Computed values

BiRh2Y5 (space group I4/mcm) by r2SCAN => density of electronic states at εF 0.80 per eV per atom
AlCScTi2 (space group P4/mmm) by r2SCAN => density of electronic states at εF 0.55 per eV per atom